DFT-r2SCAN gives the (100) surface of Pd2NiF8 in C2/m (4.5 Å film) (remark: not the ground state) a density of states within about 0.2 eV of the Fermi level of 0.474 states/eV per atom, a spin polarisation near the Fermi level of -69.79 % and a largest spin moment on one atom of 1.011 μB.
optB88-vdW predicts that HfTi2Al2 in P4/mbm has a density of states within about 0.2 eV of the Fermi level of 1.039 states/eV per atom.
DFT (LDA) gives Sb4Se3Te3 in Immm a density of states within about 0.2 eV of the Fermi level of 0.528 states/eV per atom.
BEEF-vdW gives Sc3Co2Pd in P4/mmm a density of states within about 0.2 eV of the Fermi level of 0.421 states/eV per atom, a spin polarisation near the Fermi level of 38.52 % and a largest spin moment on one atom of 0.846 μB.